Crystal & Case & Theory & Remark & Vertical level above valence band of amorphous In3GaZn2O8 (charge +1 to 0) [eV] & Relaxation energy after the vertical transition (charge +1 to 0) [eV] & Vertical level above valence band of amorphous In3GaZn2O8 (charge 0 to +1) [eV] & Relaxation energy after the vertical transition (charge 0 to +1) [eV] & Mass-weighted displacement ΔQ between the charge states (+1/0) [amu^½ Å] \\
\hline
V_O near the a-HfO$_{2}$/a-In$_{3}$GaZn$_{2}$O$_{8}$ interface & 0.5 Å into the amorphous In3GaZn2O8 from interface 1, at a site bonded to 1 Ga + 1 Hf + 1 Zn & hybrid DFT (HSE06) & one site in one model; a metastable level; this method missed its lab check & 2.41 & 1.26 & 0.03 & 1.13 & 4.5 \\